DFT results

In₄S₃ (Pnnm, orthorhombic) / r²SCAN+D4 / hole eff. mass (directional harmonic avg.) 0.349 m0
magnesium orthostannate (Pbam, orthorhombic), (100) surface, film 7.8 angstroms in thickness / revTPSS / ionization energy 6.5 eV
ordered Mg₀.₅Zn₀.₅O (Pmn2₁, orthorhombic), (100) surface, film 4.9 angstroms in thickness / HSE06@PBE / E_vac − E_CBM 3.1 eV
PbTaSi2C2Ge2 (P2) / PBE (remark: doubtful: the average over energy may be far from the value at the Fermi level itself, and can even change the other way) / average DOS within approximately ±0.4 eV of the Fermi level 0.333 states/eV per atom
SnSi2Ge3 (P3m1), Ga substituting for Sn, 1 in 4 / PBEsol / average DOS within approximately ±0.4 eV of the Fermi level 0.097 states/eV per atom
GaAl₂InO₆ (Cm, monoclinic) / MACE-MPA-0 (machine-learned potential) / K0 148 GPa
ordered Sc₀.₅Ga₀.₅N (P3m1, trigonal), neutral N self-interstitial, supercell size: 36 atoms, reference: pure elements / MACE-MPA-0 (machine-learned potential) / ΔEf 1.9 eV
HgMg₃S₃Se (P3m1, trigonal) / PBE / unit cell dimension a 4.138 Å / unit cell dimension c 13.46 Å / D_calc 3.732 g/cc / mean nearest-neighbour (NN) spacing 2.501 Å / minimum atomic pair distance r_min 2.470 Å